Calculated properties

| Crystal | Space group | Functional | Result |
|---|---|---|---|
| NbW4 | C2/m | r2SCAN meta-GGA | PDOS(EF) of niobium 4d orbitals per eV per atom of Nb 0.32; PDOS(EF) of tungsten 5d orbitals per eV per atom of W 0.28 |
| CaTaRu2 | P4/mmm | r2SCAN meta-GGA | PDOS(EF) of calcium 3d orbitals per eV per atom of Ca 0.21; PDOS(EF) of tantalum 5d orbitals per eV per atom of Ta 0.26; PDOS(EF) of ruthenium 4d orbitals per eV per atom of Ru 0.36 |
| Zr4AlC2S | P-6m2 | r2SCAN meta-GGA | PDOS(EF) of zirconium 4d orbitals per eV per atom of Zr 0.37; PDOS(EF) of aluminum 3p orbitals per eV per atom of Al 0.13; PDOS(EF) of carbon 2p orbitals per eV per atom of C 0.024; PDOS(EF) of sulfur 3p orbitals per eV per atom of S 0.022 |
| Ba4LuRe2O12 | R-3m | r2SCAN meta-GGA | PDOS(EF) of barium 5d orbitals per eV per atom of Ba 0.085; PDOS(EF) of lutetium 5d orbitals per eV per atom of Lu 0.12; PDOS(EF) of lutetium 4f orbitals per eV per atom of Lu 0.007; PDOS(EF) of rhenium 5d orbitals per eV per atom of Re 1.41; PDOS(EF) of oxygen 2p orbitals per eV per atom of O 0.14 |
| Nd2AuP2O | C2/m | r2SCAN meta-GGA | PDOS(EF) of neodymium 5d orbitals per eV per atom of Nd 0.093; PDOS(EF) of gold 5d orbitals per eV per atom of Au 0.026; PDOS(EF) of phosphorus 3p orbitals per eV per atom of P 0.056; PDOS(EF) of oxygen 2p orbitals per eV per atom of O 0.007 |
| Cu3Sn4O12 | Im-3 | r2SCAN meta-GGA | PDOS(EF) of copper 3d orbitals per eV per atom of Cu 1.43; PDOS(EF) of tin 5s orbitals per eV per atom of Sn 0.020; PDOS(EF) of tin 5p orbitals per eV per atom of Sn 0.052; PDOS(EF) of oxygen 2p orbitals per eV per atom of O 0.52 |
| Ca3Au2Ge | Cmmm | r2SCAN meta-GGA | PDOS(EF) of calcium 3d orbitals per eV per atom of Ca 0.34; PDOS(EF) of gold 5d orbitals per eV per atom of Au 0.041; PDOS(EF) of germanium 4s orbitals per eV per atom of Ge 0.021; PDOS(EF) of germanium 4p orbitals per eV per atom of Ge 0.51 |
| Fe5Co2 | P-1 | r2SCAN meta-GGA | PDOS(EF) of iron 3d orbitals per eV per atom of Fe 0.31; PDOS(EF) of cobalt 3d orbitals per eV per atom of Co 0.25 |
| ScCoAl2 | Cmcm | r2SCAN meta-GGA | PDOS(EF) of scandium 3d orbitals per eV per atom of Sc 0.79; PDOS(EF) of cobalt 3d orbitals per eV per atom of Co 0.88; PDOS(EF) of aluminum 3p orbitals per eV per atom of Al 0.40 |
| Mg4RhPdSi2 | P-6m2 | r2SCAN meta-GGA | PDOS(EF) of rhodium 4d orbitals per eV per atom of Rh 0.21; PDOS(EF) of palladium 4d orbitals per eV per atom of Pd 0.10; PDOS(EF) of silicon 3p orbitals per eV per atom of Si 0.29 |
| Pt5CdSb | P4/mmm | r2SCAN meta-GGA | PDOS(EF) of platinum 5d orbitals per eV per atom of Pt 0.36; PDOS(EF) of cadmium 4d orbitals per eV per atom of Cd 0.013; PDOS(EF) of antimony 5s orbitals per eV per atom of Sb 0.035; PDOS(EF) of antimony 5p orbitals per eV per atom of Sb 0.25 |
| ZnAu2GeTe4 | I-42m | r²SCAN+rVV10 | PDOS(EF) of zinc 3d orbitals per eV per atom of Zn 0.003; PDOS(EF) of gold 5d orbitals per eV per atom of Au 0.064; PDOS(EF) of germanium 4s orbitals per eV per atom of Ge 0.092; PDOS(EF) of germanium 4p orbitals per eV per atom of Ge 0.013; PDOS(EF) of tellurium 5s orbitals per eV per atom of Te 0.005; PDOS(EF) of tellurium 5p orbitals per eV per atom of Te 0.15 |
| Ti5Nb2Mo5 | C2/m | r2SCAN meta-GGA | PDOS(EF) of titanium 3d orbitals per eV per atom of Ti 0.98; PDOS(EF) of niobium 4d orbitals per eV per atom of Nb 0.68; PDOS(EF) of molybdenum 4d orbitals per eV per atom of Mo 0.69 |
| Y2CO | C2/c | r2SCAN meta-GGA | PDOS(EF) of yttrium 4d orbitals per eV per atom of Y 0.033; PDOS(EF) of carbon 2p orbitals per eV per atom of C 0.097; PDOS(EF) of oxygen 2p orbitals per eV per atom of O 0.006 |
| Mg5Pd6Bi | Cmmm | r2SCAN meta-GGA | PDOS(EF) of palladium 4d orbitals per eV per atom of Pd 0.21; PDOS(EF) of bismuth 6s orbitals per eV per atom of Bi 0.079; PDOS(EF) of bismuth 6p orbitals per eV per atom of Bi 0.56 |
| La8Sb4Te3 | C2/m | r²SCAN+rVV10 | PDOS(EF) of lanthanum 5d orbitals per eV per atom of La 0.79; PDOS(EF) of lanthanum 4f orbitals per eV per atom of La 0.10; PDOS(EF) of antimony 5s orbitals per eV per atom of Sb 0.003; PDOS(EF) of antimony 5p orbitals per eV per atom of Sb 0.079; PDOS(EF) of tellurium 5s orbitals per eV per atom of Te 0.002; PDOS(EF) of tellurium 5p orbitals per eV per atom of Te 0.062 |
| Nb2IrGa | Pmmm | r2SCAN meta-GGA | PDOS(EF) of niobium 4d orbitals per eV per atom of Nb 0.71; PDOS(EF) of iridium 5d orbitals per eV per atom of Ir 0.32; PDOS(EF) of gallium 4s orbitals per eV per atom of Ga 0.055; PDOS(EF) of gallium 4p orbitals per eV per atom of Ga 0.18 |
| La2PdAgZn4 | Amm2 | r2SCAN meta-GGA | PDOS(EF) of lanthanum 5d orbitals per eV per atom of La 0.87; PDOS(EF) of lanthanum 4f orbitals per eV per atom of La 0.12; PDOS(EF) of palladium 4d orbitals per eV per atom of Pd 0.12; PDOS(EF) of silver 4d orbitals per eV per atom of Ag 0.035; PDOS(EF) of zinc 3d orbitals per eV per atom of Zn 0.008 |
| Sc5ZrZn6 | Cmmm | r2SCAN meta-GGA | PDOS(EF) of scandium 3d orbitals per eV per atom of Sc 1.04; PDOS(EF) of zirconium 4d orbitals per eV per atom of Zr 1.06; PDOS(EF) of zinc 3d orbitals per eV per atom of Zn 0.017 |
| MoFeP | P21/m | r2SCAN meta-GGA | PDOS(EF) of molybdenum 4d orbitals per eV per atom of Mo 0.76; PDOS(EF) of iron 3d orbitals per eV per atom of Fe 0.70; PDOS(EF) of phosphorus 3p orbitals per eV per atom of P 0.050 |
| Y2Zr4Ga3C3 | C2/c | r2SCAN meta-GGA | PDOS(EF) of yttrium 4d orbitals per eV per atom of Y 0.44; PDOS(EF) of zirconium 4d orbitals per eV per atom of Zr 0.48; PDOS(EF) of gallium 4s orbitals per eV per atom of Ga 0.016; PDOS(EF) of gallium 4p orbitals per eV per atom of Ga 0.20; PDOS(EF) of carbon 2p orbitals per eV per atom of C 0.085 |
| YbGa | Pm-3m | r2SCAN meta-GGA | PDOS(EF) of ytterbium 5d orbitals per eV per atom of Yb 0.42; PDOS(EF) of ytterbium 4f orbitals per eV per atom of Yb 0.77; PDOS(EF) of gallium 4s orbitals per eV per atom of Ga 0.023; PDOS(EF) of gallium 4p orbitals per eV per atom of Ga 0.40 |
| PdAg2Au3 | P21/m | r2SCAN meta-GGA | PDOS(EF) of palladium 4d orbitals per eV per atom of Pd 0.30; PDOS(EF) of silver 4d orbitals per eV per atom of Ag 0.049; PDOS(EF) of gold 5d orbitals per eV per atom of Au 0.080 |
| Ca6As2ON | P4/mmm | r2SCAN meta-GGA | PDOS(EF) of calcium 3d orbitals per eV per atom of Ca 0.36; PDOS(EF) of arsenic 4s orbitals per eV per atom of As 0.035; PDOS(EF) of arsenic 4p orbitals per eV per atom of As 0.033; PDOS(EF) of oxygen 2p orbitals per eV per atom of O 0.004; PDOS(EF) of nitrogen 2p orbitals per eV per atom of N 0.007 |
| Sr2Mg5Zn12 | R-3m | r2SCAN meta-GGA | PDOS(EF) of strontium 4d orbitals per eV per atom of Sr 0.81; PDOS(EF) of zinc 3d orbitals per eV per atom of Zn 0.005 |
| FeNiCu | Imm2 | r2SCAN meta-GGA | PDOS(EF) of iron 3d orbitals per eV per atom of Fe 0.57; PDOS(EF) of nickel 3d orbitals per eV per atom of Ni 0.42; PDOS(EF) of copper 3d orbitals per eV per atom of Cu 0.10 |
| Ni15Sb4As | P4/mmm | r2SCAN meta-GGA | PDOS(EF) of nickel 3d orbitals per eV per atom of Ni 0.94; PDOS(EF) of antimony 5s orbitals per eV per atom of Sb 0.030; PDOS(EF) of antimony 5p orbitals per eV per atom of Sb 0.52; PDOS(EF) of arsenic 4s orbitals per eV per atom of As 0.049; PDOS(EF) of arsenic 4p orbitals per eV per atom of As 0.53 |
| Ni3PdO | Pm-3m | r2SCAN meta-GGA | PDOS(EF) of nickel 3d orbitals per eV per atom of Ni 0.96; PDOS(EF) of palladium 4d orbitals per eV per atom of Pd 0.32; PDOS(EF) of oxygen 2p orbitals per eV per atom of O 0.11 |
| BaNi4P2 | R-3m | r2SCAN meta-GGA | PDOS(EF) of barium 5d orbitals per eV per atom of Ba 0.67; PDOS(EF) of nickel 3d orbitals per eV per atom of Ni 0.94; PDOS(EF) of phosphorus 3p orbitals per eV per atom of P 0.57 |
| La3Au4In2 | C2/m | r2SCAN meta-GGA | PDOS(EF) of lanthanum 5d orbitals per eV per atom of La 0.78; PDOS(EF) of lanthanum 4f orbitals per eV per atom of La 0.14; PDOS(EF) of gold 5d orbitals per eV per atom of Au 0.073; PDOS(EF) of indium 5s orbitals per eV per atom of In 0.051; PDOS(EF) of indium 5p orbitals per eV per atom of In 0.89 |
| Rh2MnAl | P4/mmm | r2SCAN meta-GGA | PDOS(EF) of rhodium 4d orbitals per eV per atom of Rh 0.57; PDOS(EF) of manganese 3d orbitals per eV per atom of Mn 0.26; PDOS(EF) of aluminum 3p orbitals per eV per atom of Al 0.15 |
| Ca3Au4Al2 | C2/m | r2SCAN meta-GGA | PDOS(EF) of calcium 3d orbitals per eV per atom of Ca 0.42; PDOS(EF) of gold 5d orbitals per eV per atom of Au 0.076; PDOS(EF) of aluminum 3p orbitals per eV per atom of Al 0.81 |